Q: What does r2SCAN give for hexagonal Ba3Al5 [P63/mmc]?
A: The smallest aluminum–aluminum separation d_min is 2.72 Å and the distance between the nearest barium and aluminum atoms is 3.49 Å.

Task: estimate the r2SCAN result for monoclinic Pd6Au2Sb [C2/m].
Answer: distance between the nearest palladium and gold atoms 2.71 Å and distance between the nearest palladium and antimony atoms 2.75 Å

Q: What does r2SCAN+U+rVV10 give for monoclinic CuF2·2H2O [C2/m]?
A: The distance between the nearest oxygen and hydrogen atoms is 0.98 Å, the distance between the nearest hydrogen and fluorine atoms is 1.65 Å and the distance between the nearest copper and fluorine atoms is 1.92 Å.

Task: estimate the r2SCAN result for Na3Nd2TbS6 [C2/m].
Answer: distance between the nearest terbium and sulfur atoms 2.77 Å, distance between the nearest neodymium and sulfur atoms 2.84 Å and distance between the nearest sodium and sulfur atoms 2.92 Å